β-Si3N4(0001) with 6.0 OH and 6.0 NH per nm², reaction O-H* + HfCl4 → O-HfCl3* + HCl, 1.50 nm² cell by ωB97M-V//r²SCAN+rVV10 (remark: r2SCAN+rVV10 missed its lab check on barriers; a lower path may exist; the slab has a lower form) -> apparent activation energy relative to the separated reactants -0.01 eV
a-SiO2 with an OH site density of 4.1 sites/nm², reaction Mo(CO)6 → Mo(CO)5* + CO at a full inhibitor layer of bis(dimethylamino)dimethylsilane (bound by SiMe2(NMe2)2 + H* → SiC4H12N* + C2H7N; 2.1 per nm²), simulation cell cross-section 1.45 nm² by ωB97M-V//r²SCAN+rVV10 (remark: not checked against measurements; one patch of a glass that a learned potential made; the slab has a lower form) -> apparent activation energy relative to the separated reactants 0.79 eV, activation energy from the adsorbed state 1.40 eV, ETS(inhibited) − ETS(uninhibited), each at its best site 0.57 eV, adsorbed-product state energy with respect to the isolated reactants 0.53 eV, ΔE_rxn (separated reactants → separated products) 0.65 eV